Compound  Symmetry  Theory  Largest persistent d-electron local moment in the paramagnet [μ_B]  Largest instantaneous d-shell moment m_inst [μ_B]
CsTiO6I  P312  PBEsol+DMFT  0.007  1.146